Calculated properties

[DFT-LDA] LaScBiAlO6 in No. 146 (remark: doubtful: the cell and its end members may not have kept one structure): enthalpy of mixing ΔH_mix from the R3 end members Sc2BiAlO6 and La2BiAlO6 = 48.20 meV per atom